Simulation summary

Compound, Symmetry, System, Theory, Remark, Result
HZO, P2₁, "rhodium dopant on a zirconium site (Rh_Zr), alloy with ordered site occupancies", DD-RSH-CAM, less sure for a partly filled d or f shell; an unsure finite-size correction, (3-/5-) CTL above the VBM 5.63 eV; (3-/5-) CTL below the CBM 1.09 eV
4H-silicon carbide, -, "aluminum–carbon complex (Al_Si–Cᵢ), lowest-energy configuration for each charge state", HSE, its two charges lie on unlike sites or axes; not checked against measurements, "(+/0) CTL above the VBM 1.47 eV; pressure dependence of the (+1/0) level above E_V, d(E_T − E_V)/dP 0 meV/GPa; pressure derivative of the (+1/0) level depth below the conduction-band minimum 2 meV/GPa"